Calculated properties

compound & space group & functional & offset of the lowest direct gap above the band gap computed with DD-r²SCANH [eV] \\
\hline
BaTe2 & I4/mcm & DD-r2SCANH with spin-orbit coupling & 0.80 \\
NiHgS$_{2}$ & C2/m, #12 & DD-r2SCANH with spin-orbit coupling & 0.11 \\
Rb3P7 & P41 & DD-r2SCANH with spin-orbit coupling & 0.06 \\
Mg$_{2}$BiNa$_{3}$O$_{6}$ & C2/m, #12 & DD-r2SCANH with spin-orbit coupling & 0.18 \\
Li2MoO4 & I-42d & DD-r2SCANH with spin-orbit coupling & 0.01 \\
Li2HfTeO6 & R3 & DD-r2SCANH with spin-orbit coupling & 0.38 \\
Zn$_{3}$Ba$_{2}$As$_{2}$O$_{2}$ & I4/mmm, #139 & DD-r2SCANH with spin-orbit coupling & 0.11 \\
Be$_{2}$CO$_{3}$F$_{2}$ & Cmm2, #35 & DD-r2SCANH & 0.46 \\
Au4I3Cl & Cmm2 & DD-r2SCANH with spin-orbit coupling & 0.29 \\
CePbSr$_{4}$O$_{8}$ & P2/m, #10 & DD-r2SCANH with spin-orbit coupling & 0.22 \\
Ca$_{7}$Se$_{6}$Cl$_{2}$ & Fm-3m, #225 & DD-r2SCANH with spin-orbit coupling & 0.00 \\
InRbS$_{2}$ & I4/mcm, #140 & DD-r2SCANH with spin-orbit coupling & 0.00 \\
perovskite ScLaO$_{3}$ & - & DD-r2SCANH with spin-orbit coupling & 0.00 \\
BiRbP$_{2}$O$_{7}$ & P1, #1 & DD-r2SCANH with spin-orbit coupling & 0.12 \\
BaB$_{2}$O$_{4}$ & P2$_{1}$2$_{1}$2$_{1}$, #19 & DD-r2SCANH with spin-orbit coupling & 0.00 \\
La$_{2}$PCl$_{3}$ & Pn-3m, #224 & DD-r2SCANH with spin-orbit coupling & 0.00 \\